First-principles data

compound	symmetry	theory	remark	result
LaYPd2	P4/mmm	hybrid DFT (HSE06)	doubtful: it includes the strain energy of another functional's geometry	energy of formation -0.9 eV per atom
LaY2LuO6	No. 156	r2SCAN+D3(BJ)	-	energy of formation -3.8 eV per atom
W2CoNi	Pmm2	DFT (PBEsol)	-	volume 13 Å³ per atom
SrHOCl	No. 186	DFT (r2SCAN)	-	calculated band gap 5.7 eV